Simulation summary

Compound & System & Functional & Remark & Transition-state energy (relative to the separated reactants) [eV] & Activation barrier (from the adsorbed state) [eV] & Shift of the transition-state energy by the inhibitor (inhibited less uninhibited surface, each at its best site) [eV] \\
\hline
a-SiO$_{2}$ slab with 4.1 surface OH per nm² & reaction O-H* + Ru(dmpd)2 → O-Ru(dmpd)* + Hdmpd (Ru(dmpd)2 = bis(2,4-dimethylpentadienyl)ruthenium) at a full inhibitor layer of bis(dimethylamino)dimethylsilane (bound by SiMe2(NMe2)2 + H* → SiC4H12N* + C2H7N; 2.1 per nm²), 1.45 nm² supercell & rev-vdW-DF2//r2SCAN+rVV10 & not checked against measurements; from a constrained structure, not a true saddle; one patch of a glass that a learned potential made; the slab has a lower form & 1.10 & 1.92 & 0.92 \\